[r²SCAN] BaSn2S3 in I4/mmm, No. 139: E_form = -1.03 eV atom⁻¹
[PET-MAD-S 1.6 (machine-learned potential)] chalcopyrite copper gallium telluride: E_form = -0.36 eV atom⁻¹; vs observed: formation enthalpy -168.2 kJ/mol
[r2SCAN+SOC] ZrPb in Cmcm, No. 63: average DOS within approximately ±0.2 eV of the Fermi level = 0.472 states/eV per atom
[LDA] WNi2Al in P4/mmm, No. 123: E_form = -0.32 eV atom⁻¹
[WC] dimanganese boride (Mn2B) in I4/mcm, No. 140: average DOS within approximately ±0.2 eV of the Fermi level = 0.812 states/eV per atom
[r²SCAN] EuLaPt2Zn2 in P-3m1, No. 164: E_form = -0.91 eV atom⁻¹
[r²SCAN] ordered NbGe0.25Sn0.75 in P-43m, No. 215: density = 5.641 g/cc, average nearest-neighbor distance ⟨dNN⟩ = 2.586 Å, unit-cell parameter a = 6.176 Å, mean distance d_avg of the 4 nearest atoms from the Nb site = 2.678 Å
[GGA-PBEsol] TaVW2 in Imm2: lowest optical-branch frequency at the BZ center (negative for an imaginary mode) = 146.4 cm^-1, electron-phonon coupling strength λ = 0.330, electron mean free path λ (300 K) = 10.45 nm
[LDA] LaMnCoGe2 in I-4m2, No. 119 (remark: doubtful: it includes the strain energy of another functional's geometry): energy of mixing ΔE_mix (reference states: LaMn2Ge2 and LaCo2Ge2, both in space group I4/mmm) = -13.91 meV/atom
[SCAN+rVV10] Sc3NbO in Pm-3m, No. 221: E_form = -1.22 eV atom⁻¹
[HISS+SOC] NbWO5 in Amm2, No. 38: computed band gap = 0.00 eV
[EAM (force field)] Pt3Au2 in R-3m, +1.5% shear strain between [11-20] and [0001]: energy difference ΔE with respect to the unstrained lattice = 0.571 meV/atom, stress in shear = 0.606 GPa